Computed values

When the (100) surface of RhCo2 (P4/nmm) (10.3 Å film) is calculated with SevenNet-l3i5 (machine-learned potential), the E_surf is 2.24 J/m2.